- an isolated pair of neutral Ga and Y atoms, lowest electronic state found, classical scattering by the repulsive part of the potential, by centre-of-mass energy: scalar-relativistic MP2 (remark: not checked against measurements) momentum-transfer cross section (at 100 eV) 4.26 Å², momentum-transfer cross section (at 300 eV) 2.59 Å², momentum-transfer cross section (at 1000 eV) 1.42 Å², momentum-transfer cross section (at 3000 eV) 0.753 Å²
- Σ59 (553)[1-10] symmetric tilt grain boundary in fluorite NiSi2: RPBE (remark: not checked against measurements) grain boundary energy 0.766 J/m²
- Ge in place of Al at the 180° domain wall on (10-10) in wurtzite AlN, the zigzag inversion boundary IDB*, charge +1, one defect per 185 Å² of wall, wall moving held flat: r2SCAN on r2SCAN+rVV10 geometries (remark: not checked against measurements; uncorrected for its images' field, which can attract the wall) barrier for the wall to step through the defect (easier direction) 6.033 eV, barrier for the wall to step through the defect (harder direction) 6.163 eV, highest overall climb for the wall to pass the defect (easier direction) 6.150 eV, highest overall climb for the wall to pass the defect (harder direction) 6.167 eV
- InGaZnO4 in the amorphous phase, In atom (bonded to 5 O at 2.05 to 2.21 Å), non-defective cell, melt-quench realization 4: r2SCAN with semicore states (remark: such values missed their lab check, which had only other elements; a learned potential made the glass) quadrupole coupling C_Q of ¹¹⁵In 244 MHz
- AlMeCl2 adsorbed on hydroxylated α-Al2O3(0001), with 15.3 bridging OH per nm², intact molecule, surface coverage 0.73 nm^-2: r2SCAN+rVV10 shortest bond from adsorbate Al to surface O 1.85 Å, shortest hydrogen bond (O-H···Cl, from the surface's H to the acceptor) 2.12 Å, largest change in Al-Cl bond length on adsorption 0.099 Å, largest change in Al-C bond length on adsorption 0.029 Å, largest change in C-H bond length on adsorption 0.005 Å
- densified vitreous SiO2, one Cl2 molecule: PBE0-D3(BJ) on r2SCAN+rVV10 geometries (remark: not checked against measurements; the glass is a bond-switching model; for the intact gas, which may also react with the glass) solution energy at the lowest site (from the free gas, negative if bound, median over 5 cells) 0.31 eV
- ferroelectric Pca2_1 Hf0.5Zr0.5O2(001) film sandwiched between Ti-terminated TiN(111) electrodes under short-circuit conditions, 8 cation planes thick, ordered alloy, rock-salt TiN strained to fit the film, abrupt single-domain model, polarization counted from cubic fluorite, with 1 O removed for each outermost cation at its top interface, polarized toward the top interface, planes counted from the interface that the polarization points away from: r2SCAN+rVV10 (remark: not checked against measurements) density of states at the Fermi level in cation plane 7 0.20 per eV per cation, density of states at the Fermi level in cation plane 8 0.56 per eV per cation
- amorphous In-Ga-Zn oxide (In:Ga:Zn = 1:2:1), Ga atom (bonded to 4 O; to 5 O without the defect; 3.72 Å from the defect) at interstitial H (charge +1; as a hydroxyl; nearest metals Zn at 2.5 Å, Zn at 2.5 Å, Zn at 2.5 Å, Ga at 3.2 Å and Ga at 3.2 Å): r²SCAN (remark: not checked against measurements; a learned potential made the glass; without the cell's charged background, about 0.2 eV higher per unit of positive charge; with the core hole its sign may differ) initial-state Ga 1s binding-energy shift (relative to its element's mean in the defect-free film) 0.51 eV, initial-state Ga 1s binding-energy shift (relative to the same atom without the defect) 0.04 eV
- bare (111)-oriented iridium surface, Si atom (bonded to 2 H and 2 I) of intact adsorbed SiH2I2, adsorbed at an areal density of 0.98/nm²: RPBE ΔSCF on r2SCAN+rVV10 geometries (remark: not checked against measurements; at best metastable, as a reacted form is lower) core-level Si 2p3/2 binding-energy shift (relative to Si bonded to 2 H and 2 I in gaseous SiH2I2, after adding the adsorbate-free surface's work function) -1.61 eV
- Si(110) slab with H atoms on the remaining surface sites, band of the Si-H stretch of SiH bonded to three Si (one mode per cell) at the reacting site before the step SbH3(g) → SbH2* + H* (at two bonded surface atoms (bare Si and bare Si)), 1.3 nm² per periodic cell: r2SCAN+rVV10 mean length of the stretching bonds 1.493 Å, Cartesian force constant between the bond's two atoms (along the bond) 16.0 eV/Å²
- m-HfO2, interstitial Ag atom, N↑ − N↓ equivalent to 0 μB at q = +3 and 1 μB at q = +2: HSE (remark: the host also self-traps holes; such barriers missed their lab check, and real ones can be far lower) classical capture barrier from the configuration-coordinate curves (hole capture at charge +2) 0.00 eV, Marcus capture barrier (hole capture at charge +2) 0.00 eV
- W (110), bare, reaction [C4H10O3P]H* + Mo(NtBu)2(NMe2)2 → [C4H10O3P]Mo(NtBu)2(NMe2)* + HNMe2 (Mo(NtBu)2(NMe2)2 = bis(tert-butylimido)bis(dimethylamido)molybdenum) at a full inhibitor layer of butylphosphonic acid (bound by BuPO3H2 → PC4H10O3* + ½ H2; 5.4 per nm²), 1.48 nm² slab cell, gas phase at 10 Pa: transition-state theory on r2SCAN+rVV10 (remark: not checked against measurements; from a constrained structure, not a true saddle; with estimated vibrations) Arrhenius activation energy of the reaction from the adsorbed state (250 °C) 5.31 eV, log10 of the prefactor of the reaction from the adsorbed state in s⁻¹ (250 °C) 9.3, log10 of the rate constant of the reaction from the adsorbed state in s⁻¹ (250 °C) -41.9, log10 of the reaction probability per collision (250 °C) -55.7
- gas-phase electron-impact dissociative ionization Ir(CO) + e⁻ → Ir⁺ + CO + 2e⁻: CCSD(T)//ωB97X-D3(BJ) (remark: not checked against measurements; a large triples correction; a ground state's spin is unsure) thermochemical threshold energy at 0 K 11.37 eV
- C2/m β-Ga2O3 as a free-standing (010) film of 10 cation layers, planes indexed using lattice constants 12.2, 3.0, 5.8 Å, after adsorption of 7 H2O on each face of the 69 Å² cell: r2SCAN+rVV10 (remark: not checked against measurements; some molecules are loosely bound and turn easily; sensitive to the arrangement of H) magnitude of the difference between its faces' vacuum levels 0.00 eV
- gas-phase reaction Si(CH3)2(N(CH3)2)2 + Si(NH2)4 → Si(CH3)2(NH2)(N(CH3)2) + Si(NH2)3(N(CH3)2), second reactant: a molecular model of an amino group; surface modeled: silicon nitride: r2SCAN-D4 on a saddle from the learned potential OrbMol-v2 (remark: not checked against measurements; DFT didn't confirm this saddle) transition-state electronic energy relative to the separated reactants (singlet path, step 2 of 2) 95.1 kJ/mol
- β-Si3N4(0001) with 6.0 F and 6.0 NH per nm², F atom (bonded to Si of the surface) of reacted F2 (split into F (on N) and F (on Si)), adsorbed at an areal density of 0.67/nm²: r2SCAN on r2SCAN+rVV10 geometries (remark: other products may be lower) Bader charge of F (ground state) -0.84 e, Bader charge of F (with the core hole, counting its charge) -0.01 e, adsorbate's gain of Bader electrons with the core hole (which overstates the charge transfer) 0.17